Calculated properties

crystal & case & method & remark & thermodynamic energy threshold E$_{thr}$ at 0 K [eV] \\
\hline
gas-phase dissociative ionization e⁻ + ZrCpBr2 → ZrBr2⁺ + Cp + 2 e⁻ & - & CCSD(T)//ωB97X-D3(BJ) & not checked against measurements & 12.11 \\
the gas-phase dissociative electron attachment e⁻ + SbCl3(py) → SbCl2(py)⁻ (as loosely held pieces) + Cl & py: pyridine & r²SCAN-D4//ωB97X-D3(BJ) & not checked against measurements & 1.76 \\
gas-phase ion-pair formation e⁻ + Se(NH2)(NEt2) → Se(NEt2)⁺ + NH2⁻ + e⁻ & - & B2GP-PLYP-D3(BJ)//ωB97X-D3(BJ) & not checked against measurements & 8.87 \\
the gas-phase dissociative ionization e⁻ + WCl5(NEt2) → WCl4(NEt2) + Cl⁺ + 2 e⁻ & - & B2GP-PLYP-D3(BJ)//ωB97X-D3(BJ) & not checked against measurements & 15.31 \\